Computed values

Formula  Case  Functional  Remark  Minimum bond length from adsorbed-species carbon to surface iridium [Å]  Carbon–hydrogen bond length in the adsorbate [Å]  Carbon–oxygen bond length in the adsorbate [Å]
HCO(ads) on Cl-precovered Ir(111) with an Cl areal density of 7.8 × 10^14 cm⁻²  1.03 nm² surface supercell  rev-vdW-DF2  the layer rearranges into a higher form than its reference, and a lower one may exist; the search may have missed a lower arrangement of the layer  2.06  1.13  1.20